First-principles data

Within r2SCAN+U fit to orders, mean field, Cs2MgMnF6 [P4/mmm] (transition: Néel) is found to have a MFA antiferromagnetic transition temperature T_N by energy-mapping analysis of 29 K.

Within r2SCAN+U, Cr2O3F [P1] is found to have a formation enthalpy of -2.34 eV per atom.